Within r2SCAN+rVV10, averaged at 300 K, monoclinic SbO(SO₄)F (P2₁/c) is found to have a mean hole mass of 14.11 mₑ.

Within r2SCAN meta-GGA, the (010) surface of Cu3Sn (Cmcm) is found to have a surface energy of 0.91 J/m².

Within r2SCAN meta-GGA, orthorhombic ordered Ba₀.₅Sr₀.₅Ge (001) (Pmmn) is found to have a surface energy of 0.27 J/m².

Within r2SCAN+rVV10, monoclinic Rb₃Al₁₁O₁₈ (Cm) is found to have a density of 3.70 g/cm³, an energy above competing phases of 54 meV/atom and a cohesive energy of 6.08 eV/atom.

monoclinic SrSO₄ (P2₁/c) was studied in HSEsol, where its computed least direct gap equals 8.08 eV, its density equals 3.92 g/cm³ and its energy above competing phases equals -313 meV/atom. When SrSO4 (Pnma) is measured, the density is 3.96 g/cm³ (288 to 298 K).

monoclinic Na₂Si₃O₇ (C2/c) was studied in HSE06 hybrid DFT, where its computed least direct gap equals 6.82 eV.

Within r2SCAN+rVV10, orthorhombic TiGa₂₃Al₈Sb₃₂ (Cmm2) is found to have a shear modulus of 31 GPa and a Young's modulus of 79 GPa.

Within r2SCAN meta-GGA, a neutral vacancy on the nitrogen sublattice in trigonal Li₁₀Zn₈N₉ (P31m) is found to have a change of the net moment by a vacancy of 0.00 μB.

Within r2SCAN+rVV10, orthorhombic LiMgGaO₃ (Cmc2₁) (remark: or more) is found to have a hole mass in the heaviest direction of 50 mₑ.

cubic Tl₁₂SiO₄(TeO₃)₄ (I4̄3m) was studied in r2SCAN meta-GGA, where its computed band gap equals 1.91 eV.

Within r2SCAN meta-GGA, cubic Ni₃CoO₆ (Ia3̄) is found to have an energy of formation of -1.10 eV per atom.

GdHf3Ti7PO24 (P1) was studied in HSE06 hybrid DFT, where its computed least direct gap equals 4.81 eV.